With r2SCAN, we obtain for WNi2 in C2/m, no. 12 a density of states within about 0.2 eV of the Fermi level of 0.816 states/eV per atom.
With PBEsol, we obtain for Sr2CoAl in R3m, no. 160 (at the lattice parameters of Sr2PdAl) a density of states within about 0.2 eV of the Fermi level of 0.951 states/eV per atom, a mean Fermi velocity of 3.049 10⁵ m/s, a shear modulus (Hill average) of 7.43 GPa, a Young's modulus (Hill average) of 19.26 GPa, an elastic constant C11 of 38.09 GPa and an elastic constant C12 of 20.62 GPa.
Calculations on Hf2Ni3Si4 in P-3m1, no. 164 (at the lattice parameters of Ti2Ni3Si4) with SCAN yield a density of states within about 0.2 eV of the Fermi level of 0.405 states/eV per atom.
With BEEF-vdW, we obtain for LaPb in Pm-3m, no. 221 a density of states within about 0.2 eV of the Fermi level of 1.529 states/eV per atom and a mean Fermi velocity of 3.448 10⁵ m/s.
Calculations on Sn3Si2 in R-3m, no. 166 ((0001) in-plane biaxial strain of +2%, no out-of-plane cell relaxation) with PBEsol yield a density of states within about 0.2 eV of the Fermi level of 0.051 states/eV per atom, an energy relative to the unstrained cell of 9.131 meV/atom and a mean in-plane stress, positive in tension of 2.474 GPa.
Calculations on RhPtNiGa in F-43m, no. 216 with PBEsol yield a density of states within about 0.2 eV of the Fermi level of 1.142 states/eV per atom, a mean Fermi velocity of 1.943 10⁵ m/s, a spin polarisation near the Fermi level of -63.15 %, a largest spin moment on one atom of 0.568 μB, a magnetocrystalline anisotropy (positive for an easy axis) of 0.000 meV/atom and a magnetocrystalline anisotropy per volume (positive for an easy axis) of 0.000 MJ/m³.
With PBEsol, we obtain for V4SnC2Se in P-6m2, no. 187 a density of states within about 0.2 eV of the Fermi level of 0.734 states/eV per atom.
With r2SCAN+rVV10, we obtain for Pt3S2Se2Te2 in P3m1, no. 156 (-1.5% uniaxial deformation along [11-20]) a density of states within about 0.2 eV of the Fermi level of 0.182 states/eV per atom, an energy relative to the unstrained cell of 1.457 meV/atom and a uniaxial stress, positive in tension of -1.551 GPa.
Calculations on V4HfSiN2 in P-6m2, no. 187 with r2SCAN+rVV10 yield a density of states within about 0.2 eV of the Fermi level of 0.758 states/eV per atom.
Calculations on Ni7Sn in P-6m2, no. 187 with r2SCAN yield a density of states within about 0.2 eV of the Fermi level of 1.327 states/eV per atom, a spin polarisation near the Fermi level of -72.59 % and a largest spin moment on one atom of 0.850 μB.
Calculations on Ca5Pt4 in C2/m (+2.25% biaxial strain in the (001) plane) with r2SCAN (remark: doubtful: the k-mesh, or the interpolation on it, may be too coarse) yield a density of states within about 0.2 eV of the Fermi level of 0.261 states/eV per atom.
With HLE17, we obtain for Ba2SnIn in Cm, no. 8 a density of states within about 0.2 eV of the Fermi level of 0.702 states/eV per atom and a mean Fermi velocity of 3.237 10⁵ m/s.
Calculations on NbRh2Co in P4/mmm with LDA yield a density of states within about 0.2 eV of the Fermi level of 0.717 states/eV per atom and a mean Fermi velocity of 4.026 10⁵ m/s.
With rev-vdW-DF2, we obtain for TiCr5Tl2 in P-4m2, no. 115 a density of states within about 0.2 eV of the Fermi level of 0.825 states/eV per atom.
With TASK, we obtain for HfAuF6 in R-3 (remark: doubtful: a missing or small moment may come from starting with too little spin, or none) a density of states within about 0.2 eV of the Fermi level of 1.018 states/eV per atom.
Calculations on HfTiP in P-62m, no. 189 (-1% uniaxial deformation along [11-20]) with rMS-RPBEl yield a density of states within about 0.2 eV of the Fermi level of 0.832 states/eV per atom, an energy relative to the unstrained cell of 1.232 meV/atom and a uniaxial stress, positive in tension of -2.480 GPa.
Calculations on PdAl2 in Fm-3m, no. 225 ((110) in-plane biaxial strain of -1.5%, no out-of-plane cell relaxation) with optB88-vdW yield a density of states within about 0.2 eV of the Fermi level of 0.380 states/eV per atom and a mean Fermi velocity of 10.58 10⁵ m/s.
With SCAN+rVV10, we obtain for ZrHf4Co in P4/mmm, no. 123 (-1.2% uniaxial deformation along [001]) a density of states within about 0.2 eV of the Fermi level of 1.064 states/eV per atom.
Calculations on AuAlTeSe in P4mm, no. 99 (under 4 GPa) with PBEsol yield a density of states within about 0.2 eV of the Fermi level of 0.231 states/eV per atom.
Calculations on Y2AsSb in P3m1, no. 156 (under 6 GPa) with r2SCAN+rVV10 yield a density of states within about 0.2 eV of the Fermi level of 0.147 states/eV per atom.
Calculations on Ti4CoHg3 in P4/mmm (on the lattice of Ti4CoZn3) with r2SCAN yield a density of states within about 0.2 eV of the Fermi level of 1.092 states/eV per atom, an elastic constant C11 of 278.6 GPa, an elastic constant C12 of 237.7 GPa, an elastic constant C13 of 253.0 GPa, an elastic constant C33 of 278.9 GPa and an elastic constant C44 of -407.9 GPa.
With r2SCAN, we obtain for Ba2TiSnS6 in P4mm, no. 99 ((001) in-plane biaxial strain of -2.4%, no out-of-plane cell relaxation) a density of states within about 0.2 eV of the Fermi level of 0.174 states/eV per atom, an energy relative to the unstrained cell of 15.20 meV/atom and a mean in-plane stress, positive in tension of -3.972 GPa.
With PBEsol, we obtain for Ag2Cu2Zn in R-3m, no. 166 a density of states within about 0.2 eV of the Fermi level of 0.278 states/eV per atom.
Calculations on Sc5IrIn4 in P4/mmm, no. 123 (+0.5% biaxial strain parallel to (001)) with WC yield a density of states within about 0.2 eV of the Fermi level of 0.827 states/eV per atom.